{"compound": "Ba2Sb2AsP3", "space_group": "P1", "method": "HSE", "remark": "doubtful: it includes the strain energy of another functional's geometry", "formation energy referenced to the C2/m phases of BaSbAs2 and BaSbP2 [meV per atom]": 6.258}